Computed values

AlH(CH3)2* dissociation to AlH(CH3)* and CH3* on the Al-terminated RuAl(100) surface at a precoverage of 22.3 Ru nm⁻², 1.07 nm² cell / harmonic transition-state theory on RPBE//rev-vdW-DF2 (remark: the barrier may be far too high, as the path may not begin at the reactant's lowest pose; the program warned about an electronic state; the layer is metastable; may be too fast, as any rise to the separated fragments isn't counted; further bonds break past the saddle) / log10 of the reaction probability per gas-surface collision at 300 °C 0.0
surface reaction SiBrCH3_ads → CH3_ads + SiBr_ads on TaSi2(10-12), Si termination / RPBE//rev-vdW-DF2 (remark: not checked against measurements) / reaction energy E_rxn, non-interacting separate adsorbates -0.17 eV
bare amorphous InGaZnO4, O atom (bonded to N) of intact adsorbed N2O, coverage 0.86 per nm² / r2SCAN ΔSCF on r2SCAN+rVV10 geometries (remark: not checked against measurements; one small patch, and a learned potential made the glass; less sure, as electrons probably drifted into a level that the hole pulls down) / O 1s binding energy shift relative to O bonded to N in gas-phase N2O -0.25 eV / screening contribution to the O 1s binding energy shift with respect to O bound to N in gaseous N2O -2.05 eV
fcc Rh [111]-tilt asymmetric GB (-9 16 -7)/(-1 1 0) (25.9°) / RPBE (remark: not checked against measurements) / specific grain boundary energy 1.48 J m-2
reaction Ru(C2H5)Cp(CO)2* → Ru(C2H5)Cp(CO)* + CO* on Ru(0001) precovered with 3.1 C2H5 per nm², 1.59 nm² cell / harmonic transition-state theory on optB88-vdW//rev-vdW-DF2 (remark: the same calculation in rev-vdW-DF2 missed its lab check on clean surfaces' barriers; the barrier may be too high, as the path starts above the reactants' lowest state; may be too fast, as any rise to the separated fragments isn't counted) / log10 k_fwd (s⁻¹) at 200 °C 9.5 / log10 k_fwd (s⁻¹) at 300 °C 10.2 / log10 k_fwd (s⁻¹) at 400 °C 10.7 / log10 of the reactive sticking probability at 300 °C, assuming no blocking by the layer 0.0
a-SiO2 (4.1 OH/nm²), band of the O-H stretch of hydrogen-bonded OH bonded to Si (the higher in wavenumber of 2 such; one mode per cell) at the reacting site before the step O-H* + O-SiH3* → (O)2SiH2* + H2 (earlier: SiH3(NiPr2) binds at O-H and loses NiPr2 as HNiPr2), 1.5 nm² cell / PBEsol (remark: such values missed their lab check in r2SCAN+rVV10; one small patch, and a learned potential made the glass) / wave number (harmonic) 3464 cm-1
H_i in a-In-Ga-Zn-O (In:Ga:Zn = 2:2:1), mean over sites / DD-PBE0 (remark: a learned potential made the glass; not checked against measurements; leaves out levels buried in the valence band, so may be too shallow; some of its traps are shallow in r2SCAN, and may ionise in a larger cell) / filled Kohn-Sham defect level relative to the conduction band minimum (charge -1, as a hydroxyl beside two trapped electrons) -1.83 eV
Ba substituting for Mo in free-standing monolayer 2H-MoS2 / rev-vdW-DF2 (remark: the same atoms are lower as another defect; not checked against measurements) / formation energy of the neutral defect, referenced to bcc Ba and bcc Mo 5.34 eV